Simulation summary

- wurtzite GaN (space group P63mc), Pb on Ga's site, charge -1: PBEsol d(Pb–N) for the 3 closest N atoms 2.27 Å, radial force constant kr between Pb and each of its 3 nearest N neighbours 7.6 eV/Å², separation between lead and its 4th closest neighboring nitrogen atom 2.56 Å, k_stretch(Pb–N) for the 4th nearest N 2.4 eV/Å²
- platinum (Pt) (space group Fm-3m, cubic), (335) slab, non-reconstructed, misoriented from the (111) plane: RPBE on rescaled PBEsol geometries (remark: not checked against measurements) γ_surf 1.40 J/m^2; vs experimental value: Pt (Fm-3m): mean surface energy = 2.28 J/m² (solid at melting point)
- reaction MoCp2Cl2* + Zn* → MoCp2Cl* + ZnCl* on Mo(110) precovered with 14.3 Zn per nm², cell cross-section 1.75 nm^2: harmonic transition-state theory on rev-vdW-DF2 (remark: this method missed its lab check on clean surfaces' barriers; the path may rise further; only an estimate, as no saddle converged; may be too fast, as any rise to the separated fragments isn't counted) base-10 logarithm of the per-site forward rate constant in s⁻¹ at 200 °C and unit coverages 10.1, base-10 logarithm of the per-site forward rate constant in s⁻¹ at 300 °C and unit coverages 10.5, base-10 logarithm of the per-site forward rate constant in s⁻¹ at 400 °C and unit coverages 10.8
- α-aluminum(III) oxide (space group R-3c, rhombohedral), N_O–Zr_Al center, charge +1, spin 1/2, about C1 symmetry, nucleus: O with 4 Al at 1.87 to 2.00 Å, 2.73 Å from the atom with the most spin: HSE06 ¹⁷O isotropic hyperfine coupling constant -4.42 MHz, anisotropic ¹⁷O hyperfine coupling constant b (A∥ = a + 2b) -3.38 MHz, oxygen-17 quadrupole coupling constant (QCC) 2.29 MHz, EFG asymmetry parameter η 0.43, Voronoi spin population of the atom 0.018 electrons, Ns↑ − Ns↓ in the atom's PAW sphere 0.001 electrons
- dissociation of adsorbed ScCl3 into adsorbed ScCl2 and Cl on CH3CH(CH2)CH3-precovered Al/Sc-terminated Al3Sc(111) (3.4 CH3CH(CH2)CH3/nm²), cell cross-section 1.16 nm^2: harmonic transition-state theory on optB88-vdW//rev-vdW-DF2 (remark: the same calculation in rev-vdW-DF2 missed its lab check on clean surfaces' barriers; the saddle has no imaginary mode on a rigid slab; the layer rearranges into a higher form than its reference, and a lower one may exist; may be too fast, as any rise to the separated fragments isn't counted) log₁₀ of the reaction probability per gas-surface collision at 300 °C, without blocking by the layer 0.0
- amorphous Ta2O5 with a surface OH density of 4.7 nm⁻², C atom (bonded to 2 O and C) of intact adsorbed acetic acid, surface concentration Γ = 0.79 nm⁻²: PBEsol ΔSCF on r2SCAN+rVV10 geometries (remark: not checked against measurements; one small patch, and a learned potential made the glass; the surface is metastable, as it has a lower form; at best metastable, as a reacted form is lower; less sure, as electrons probably drifted into a level that the hole pulls down) C 1s binding energy minus that of C bonded to 2 O and C in gaseous AcOH -1.18 eV
- hydroxylated α-cristobalite SiO2(101) (single silanols, 4.9 OH/nm²), band of the C-O stretch of O bonded to C and Hf (mixed with the rock of CH3 bonded to C; the lower in wavenumber of 2 such; 2 modes per cell) at the reacting site after the step O-H* + Hf(OiPr)4 → O-Hf(OiPr)3* + iPrOH, supercell cross-section 1.6 nm²: PBEsol (remark: another conformer than in r2SCAN+rVV10; the product may have lower forms) avg. bond length (stretching bonds) 1.421 Å
- the transition state of the gas-phase ligand exchange WH(O)Cl3 + SiH4 → WH2(O)Cl2 + SiH3Cl, singlet path: ωB97X-V magnitude of the imaginary vibrational frequency 204 1/cm, W···Si separation in the additional bonding contact between the reactants 3.11 Å, MBO of the extra W–Si bond between the two reactants 0.22, Hirshfeld group charge Q of the atoms originating from the first reactant -0.06 e
- oxygen interstitial near the heterointerface of an amorphous HfO2 film on amorphous SiO2, 5.0 Å into the amorphous SiO2 from interface 1, bonded to 1 O + 1 Si at charge 0, bonded to 2 Si at charge -2, Fermi level at the VBM of amorphous HfO2, against O2 molecules: r2SCAN (remark: one site in one model; not checked against measurements) E_form(q = 0) 1.16 eV, E_form(q = -1) 3.72 eV, E_form(q = -2) 6.45 eV
- beta-Ga2O3 (010) (clean surface), C atom (bonded to 2 C and N) of intact adsorbed aniline, surface concentration Γ = 0.73 nm⁻²: HSE06 ΔSCF on r2SCAN+rVV10 geometries (remark: its lab check passed, but had no case like this; the surface is metastable, as it has a lower form) binding energy Eb of the carbon 1s level with respect to the vacuum level of the surface without adsorbates (calibrated to one measured line) 292.26 eV
- β-Si3N4(0001) with 6.0 × 10¹⁴ NH2/cm² and 6.0 × 10¹⁴ NH/cm², etch step (*N)2(*NH)Si(CF3) + HF(g) → (*N)2SiF(CF3) + *NH2 (HF breaking the Si-N back bond (to *NH)), supercell cross-section 1.50 nm²: r2SCAN+rVV10 (remark: not checked against measurements; the path runs on past a lower adduct) E_rxn (product minus isolated reactants) 1.20 eV
- vacancy on the Si site near the interface of SiO2 and relaxed Si0.75Ge0.25 (001), 1.2 Å into the Si0.75Ge0.25 from interface 1, at a site bonded to 1 Ge + 1 O + 2 Si, Fermi level at the VBM of Si0.75Ge0.25, against Si: r2SCAN (remark: one site in one model; includes a wider rearrangement of the stack; the carrier is trapped on other atoms nearby; its rebonding leaves an atom further out short of a bond; not checked against measurements) E_form(q = +1) 2.84 eV
- SiH3N(CH3)2 adsorbed on Si-terminated MnP-type RhSi(011) (axes b < a < c) precovered with 7.6 Cl per nm², 1.58 nm² cell: rev-vdW-DF2 (remark: this method missed its lab check on clean surfaces; the layer rearranges into a higher form than its reference, and a lower one may exist) surface binding energy of the adsorbate, Eb (negative if bound) -0.98 eV
- a bilayer of α-In2Se3-type Al2Te3 (fourfold side up) on α-In2Se3-type Al2Te3 (fourfold side down) in AbBcA AcBbA stacking, sites lettered from the bottom, anions in capitals: r2SCAN+rVV10 (remark: not checked against measurements) energy difference relative to the AbBcA BaCcB stacking configuration 86.94 meV per unit cell, vdW gap d_vdW (atomic plane to atomic plane) 4.308 Å
- argutite (germanium(IV) oxide), point defect Cu_Ge, charge -2, spin 1/2, about C2h symmetry, nucleus: Cu with 6 O at 1.95 to 2.05 Å, part of the defect and with the most spin: HSE06 Voronoi spin population of the atom 0.800 electrons, Ns↑ − Ns↓ in the atom's PAW sphere 0.008 electrons, p-orbital spin population in the atom's PAW sphere -0.002 electrons, d-orbital spin population in the atom's PAW sphere 0.801 electrons
- amorphous In-Ga-Zn oxide (In:Ga:Zn = 4:2:3), O atom (bonded to 1 In, 1 Ga and 1 Zn; 2.85 Å from the defect) at an O vacancy (charge 0; the missing O was bonded to 1 In, 1 Ga and 2 Zn; nearest metals Ga at 1.5 Å, Zn at 1.7 Å, Zn at 2.1 Å, In at 2.4 Å and Zn at 3.4 Å): r2SCAN (remark: such values missed their lab check; a learned potential made the glass) ¹⁷O C_Q 5.80 MHz, EFG asymmetry parameter η 0.54
- hafnium adatom on aluminum (100): r2SCAN+rVV10 (remark: this method missed its lab check on barriers) activation energy for adatom hopping along the easiest direction 0.805 eV, Ea for exchange with a surface atom 0.244 eV
- amorphous WO3, reaction W-O + HCl → W-Cl + H-O of one molecule with one W-O bond, at one 1.93 Å bond picked as typical, with the attacked W bonded to 6 O, and the leaving O to 2 W at an angle of 109° to the bond: PBE0-D3(BJ) on r2SCAN+rVV10 geometries (remark: a learned potential made the glass; its cells are open ones, with large voids; the attacked bond doesn't fully break) computed zone-center band gap of the transition-state supercell 3.27 eV, computed Γ-point band gap of the product supercell 4.19 eV
- ordered Hf0.5Zr0.5O2 (space group Pc, monoclinic), C_O–Y_Zr center, polar orthorhombic phase, Hf and Zr in alternate (001) planes, charge 0, spin 1/2, on the O site with 2 Hf and 1 Zr at a mean 2.11 Å, about C1 symmetry, nucleus: Zr with 7 O at 2.00 to 2.27 Å and 1 C at 2.73 Å, 2.73 Å from the atom with the most spin: HSE06 (remark: this charge is never the stable one; the isotropic part lacks core polarization) anisotropic component (A∥ − A_iso)/2 of the ⁹¹Zr hyperfine tensor -1.04 MHz
- gaseous Ir(PF3)3, name: tris(trifluorophosphine)iridium: binary-encounter-Bethe (BEB) theory on G0W0 levels//ωB97X-D3(BJ) (remark: not checked against measurements) Maxwellian-averaged ionization rate coefficient at an electron temperature of 2 eV 6.3e-16 m³/s, Maxwellian-averaged ionization rate coefficient at an electron temperature of 3 eV 4.3e-15 m³/s, Maxwellian-averaged ionization rate coefficient at an electron temperature of 5 eV 2.6e-14 m³/s, Maxwellian-averaged ionization rate coefficient at an electron temperature of 10 eV 1.4e-13 m³/s
- one C atom on free-standing graphene with a trivacancy, where the atom lands: r2SCAN+rVV10 (remark: bonds of the sheet break open) distance from the midplane of the sheet 0.00 Å, Bader net charge Q_C -0.10 e, local magnetic moment of C (PAW sphere) 0.00 μ_B, shortest distance from the guest C to the sheet's C 1.41 Å, greatest distance by which a membrane atom is displaced 0.37 Å, total spin magnetic moment 0.00 μ_B
- zinc-blende gallium monophosphide (space group F-43m, cubic), point defect Os_Ga, charge 0, spin 1/2, about C3v symmetry, nucleus: Ga with 4 P at 2.36 to 2.37 Å, 3.93 Å from the atom with the most spin, mean of 3 alike: PBEsol on HSE06 geometries Voronoi spin population of the atom 0.037 electrons
- lone W adatom on 3% biaxially compressed Cu(111): PBEsol (remark: the same calculation in r2SCAN+rVV10 missed its lab check on metal adatoms) adatom adsorption energy, E_ads = E(slab+atom) − E(slab) − E(atom) -3.547 eV
- short-circuited TiN(111)/Pca2_1-ZrO2(001)/TiN(111) heterostructure with each electrode terminated by its Ti plane, 8 cation planes thick, rock-salt TiN strained to fit the film, abrupt single-domain model, polarization counted from cubic fluorite, with 1/2 F added for each outermost cation at its top interface: r2SCAN+rVV10 (remark: not checked against measurements; a band edge is near the Fermi level in r2SCAN+rVV10, so carriers may spill into the film; electrons in the film probably pin an interface's barrier) change in mean electron barrier of both interfaces on polarization reversal (Pup − P_down) 0.35 eV
- monoclinic HfO2(-111) bearing 2.3 terminal OH and 2.3 bridging OH per nm² (hydroxylated), reaction O-H* + GeCl4 → O-GeCl3* + HCl (first ligand exchange), slab area 1.31 nm² per cell: r2SCAN+rVV10 (remark: other bonds change too) d(Ge–O) of the new bond in the product 1.72 Å
- amorphous In-Ga-Zn oxide (In:Ga:Zn = 2:3:1), In atom (neighbours O at 2.07, 2.08, 2.11, 2.14 and 2.19 Å; nearest metal Ga at 3.14 Å; 5.97 Å from the defect) at an O vacancy with one H 6.0 Å away (charge 0; as H on metal; the missing O was bonded to 1 In and 2 Ga; the metals nearest to the vacant site are In at 2.0 Å, Zn at 2.2 Å, Ga at 2.5 Å, Ga at 3.0 Å and In at 3.1 Å): LAK on r2SCAN geometries (remark: not checked against measurements; a learned potential made the glass; the isotropic part lacks core polarization; this form is never the stable one in HSE06) ¹¹⁵In isotropic hyperfine coupling constant 24.1 MHz, A_min(¹¹⁵In) (hyperfine principal value of smallest magnitude) 22.5 MHz, ¹¹⁵In hyperfine coupling tensor principal component (intermediate in magnitude) 24.0 MHz, largest-magnitude eigenvalue of the In-115 hyperfine matrix 25.8 MHz
- OSG (SiCOH) with one methyl group per Si atom (modeled as Si22C22O33H66), reaction Si-CH3 + CH3OH → Si-OCH3 + CH4 of one molecule with one Si-CH3 bond, attack on Si bonded to 2 O and 2 C, cleaving one 1.85 Å bond to C that carries 3 H and 1 Si, at 111°, 111° and 112° to that bond, site chosen for low TS energy: r2SCAN on r2SCAN+rVV10 geometries (remark: barely checked against measurements; the glass is a bond-switching model; probably about 0.2 eV too low, to judge by coupled cluster on molecules) saddle-point energy (isolated molecule + pristine glass taken as zero) 1.77 eV, ETS − E(lowest state of the molecule beside the bond) 1.82 eV
- As dangling bond (back-bonded to two Ga and one In) near the Al2O3/In0.5Ga0.5As(110) interface, 1.0 Å into the In0.5Ga0.5As from interface 1, the upper (110) face of In0.5Ga0.5As against Al2O3, total charge 0, reaction: among the atoms of As• + HF, a step that breaks As-H and forms As-H: r2SCAN + harmonic transition-state theory (remark: one path at one site in one model; a more direct path may be much lower; only H's modes are counted, with one too many at the saddle; no tunnelling; not checked against measurements) reverse H/D kinetic isotope effect at 125 °C 1.4, reverse H/D kinetic isotope effect at 400 °C 1.2
- CH2C(CH)NH2* → CH2C(CH)NH* + H* on Al/Cu-terminated θ-CuAl2(101): r2SCAN+rVV10//rev-vdW-DF2 (remark: the same calculation in rev-vdW-DF2 missed its lab check; the surface itself rearranges) ETS − EIS, with the adsorbed reactant as initial state 1.23 eV
- indium gallium oxide (amorphous, 1 In per 1 Ga), O atom (bonded to 2 In and 1 Ga; 3.62 Å from the defect) at an O vacancy holding one H (charge -1; as H on metal; the missing O was bonded to 2 In and 1 Ga; nearest metals Ga at 1.5 Å, In at 1.8 Å, In at 2.3 Å, Ga at 3.0 Å and Ga at 3.3 Å): r2SCAN (remark: such values missed their lab check; a learned potential made the glass; it may ionize in a larger cell; metals trap two of the electrons, and in HSE06 such forms are almost never as stable as charge +1) ¹⁷O C_Q 4.03 MHz, EFG asymmetry parameter η 0.57
- N_O defect near the interface between amorphous Al2O3 and the amorphous InGaZnO4 beneath it, 0.6 Å into the amorphous InGaZnO4 from interface 2, at a site bonded to 1 Al + 1 Ga + 1 In, Fermi level at the VBM of amorphous InGaZnO4, against N2 molecules and O2 molecules: HISS (remark: one site in one model; includes a wider rearrangement of the stack; not converged with the cell's size; an unsure charge correction; not checked against measurements) E_form(q = +3) -1.14 eV, E_form(q = +2) 0.95 eV
- osmium adatom on rhodium (100): transition-state theory on RPBE with r2SCAN+rVV10's prefactor (remark: the same calculation in r2SCAN+rVV10 missed its lab check on barriers) rate constant k_hop(25 °C) per path, easiest direction 1.8e-10 s⁻¹, rate constant k_hop(100 °C) per path, easiest direction 5e-06 s⁻¹, rate constant k_hop(250 °C) per path, easiest direction 0.60 s⁻¹, rate constant k_hop(400 °C) per path, easiest direction 390 s⁻¹